r2SCAN run on NiAl (Pm-3m), C-O pair (C off-centre on a vacant Ni site and O off-centre on a vacant Ni site), CsCl type structure, 108-site supercell, 2.73 Å apart, on lattice sites 2.86 Å apart, sharing no host neighbours, C beside 1 Ni and 4 Al, O beside 4 Al (remark: not checked against measurements; the lone C has another site of nearly the same energy; may include binding to the vacancies beside the guests) finished: pair binding energy (positive when binding is favorable) = 1.370 eV